First-principles data

When PbOsSc2 (P4/mmm, tetragonal) is calculated with DFT-r2SCAN, the shear modulus is 38 GPa and the E is 101 GPa.